Calculated properties

| Compound | Symmetry | Case | Functional | Remark | Result |
|---|---|---|---|---|---|
| low-density amorphous structure of InGaZnO4 at 4.75 grams per cubic centimetre | - | O vacancy (charge +1; the missing O was bonded to 1 In and 1 Ga; nearest metals Ga at 1.9 Å, In at 1.9 Å, In at 3.2 Å, Zn at 3.5 Å and Zn at 3.9 Å) | LAK on r²SCAN geometries | not checked against measurements; a learned potential made the glass; this form is never the stable one in HSE06 | standard deviation of the whole ESR pattern from In, Ga and H hyperfine splittings 153.5 mT; standard deviation of the whole ESR pattern from In, Ga and H hyperfine splittings (without the nucleus that adds most) 39.5 mT; participation ratio of the spin (as a share of a cell of about 170 atoms) 0.051 |
| V3B2 | P4/mbm | - | hybrid DFT (HSE06) | not checked against measurements; this method has a lower state, which isn't used | ballistic conductance per area (across the (001) plane) 0.652 ×10¹⁵ S/m²; ballistic conductance per area (across the (100) plane) 0.436 ×10¹⁵ S/m²; ballistic conductance per area (across the (110) plane) 0.426 ×10¹⁵ S/m²; ballistic conductance per area (across the (101) plane) 0.590 ×10¹⁵ S/m²; ballistic conductance per area (across the (111) plane) 0.549 ×10¹⁵ S/m²; ballistic conductance per area (mean over all planes) 0.491 ×10¹⁵ S/m² |
| reaction of aqueous HF with Ge(SiH3)(OH)2-H (a cluster model of SiGe) that breaks the Ge-H bond | - | 3 further explicit waters, etchant at 1 mol/L, direct path with no adduct | PBE0-D3(BJ)/SMD//B3LYP-D4 | this method missed its lab check | Gibbs energy of the reactant complex relative to the separated reactants (25 °C) 13.1 kJ/mol; Gibbs energy of the transition state relative to the separated reactants (Ge-F forms, Ge-H breaks and H transfer, 25 °C) 106.0 kJ/mol; Gibbs energy of the product complex relative to the separated reactants (25 °C) -8.3 kJ/mol |
| zincblende AlP | - | As on the P site (As(P)), neutral, 1e20 defects/cm³ | HSE06 (partly with r²SCAN force constants) + T-matrix and Boltzmann transport | the same calculation in r2SCAN missed its lab check | lattice thermal conductivity at 300 K (with only the defect's mass change) 65.6 W/(m K); lattice thermal conductivity at 300 K (with only the defect's force-constant change) 103 W/(m K) |
| Ru/a-Ti2ON/Ru junction with an approximately 10 Å film of melt-quenched Ti2ON between hcp Ru(0001) slabs | - | the lowest in energy of 3 small samples, listed from the bottom up, close-packed rows parallel | DFT (r2SCAN) | this method missed its lab check; a learned potential made the glass; the film is partly ordered | rigid work of separation (at the weakest rigid cut) 3.68 J/m²; relaxed work of separation (at the weakest rigid cut) 1.73 J/m²; rigid work of separation (between the lower Ru and the Ti2ON) 4.75 J/m²; rigid work of separation (between the Ti2ON and the upper Ru) 4.57 J/m² |
| process SiFClI(g) + e⁻ → SiFI(g) + Cl⁺(g) + 2e⁻ | - | - | B2GP-PLYP-D3(BJ)//ωB97X-D3(BJ) | not checked against measurements | thermochemical threshold energy at 0 K 15.74 eV |
| the reaction Ni(Me-amd)* → Ni(CH3NC(CH3)NCH2)* + H* on Al/Ni-terminated NiAl(110) | - | Me-amd: N,N'-dimethylacetamidinate | optB88-vdW//rev-vdW-DF2 | the same calculation in rev-vdW-DF2 missed its lab check | activation barrier from the adsorbed reactant 1.24 eV |
| amorphous SiO2 surface carrying 4.1 × 10¹⁴ OH/cm² | - | band of the torsion of OH bonded to Si (one mode per cell) at the reacting site before the step O-H* + SiMe2(NMe2)2 → O-SiMe(NMe2)2* + CH4, 1.5 nm² cell | r²SCAN+rVV10 | such values missed their lab check in r2SCAN+rVV10; one small patch, and a learned potential made the glass; less sure, as it couples to atoms that were held | harmonic wavenumber 504 cm-1; harmonic wavenumber with D in place of H 365 cm-1 |
| TiN(111) with θ(O) = 1 at the next N sites and θ(H) = 1/3 on top of the O | - | reaction O-H* + SiMe2(NMe2)2 → O-SiMe2(NMe2)* + HNMe2 (SiMe2(NMe2)2 = bis(dimethylamino)dimethylsilane), 0.93 nm² cell | rev-vdW-DF2//r²SCAN+rVV10 | r2SCAN+rVV10 missed its lab check on barriers; from a constrained structure, not a true saddle | activation barrier (from the adsorbed state) 1.43 eV; transition-state energy (relative to the separated reactants) 0.35 eV |
| the aqueous cleavage of the Si-O bond of Si(OCH3)2(CH=CH2)-OCH3 by acid hydrolysis with H3O⁺ | - | 3 further explicit waters, etchant at 1 mol/L, associative path | ωB97M-V/SMD//B3LYP-D4 | this method missed its lab check; probably too high, as the hydronium must stay beside the bond | Gibbs energy of the reactant complex relative to the separated reactants (25 °C) 23.0 kJ/mol; Gibbs energy of the first transition state relative to the separated reactants (Si-O forms and H transfer, 25 °C) 76.9 kJ/mol; Gibbs energy of the intermediate relative to the separated reactants (adduct, 25 °C) 64.6 kJ/mol; Gibbs energy of the second transition state relative to the separated reactants (Si-O breaks and H transfer, 25 °C) 66.5 kJ/mol; Gibbs energy of the product complex relative to the separated reactants (25 °C) 20.8 kJ/mol |
| zincblende ZnSe | - | F at an interstitial site (F(i)) | DFT (r2SCAN) | - | Bader charge of the F atom (defect charge +1) -0.69 e; Bader charge of the F atom (defect charge -1) -0.83 e |
| gaseous MoMeF2⁺ | - | triplet, cation of: difluoro(methyl)molybdenum | ωB97M-V//ωB97X-D3(BJ) | the singlet is spin-contaminated, so the true gap is probably about twice this | electronic energy of the singlet relative to the triplet 0.32 eV |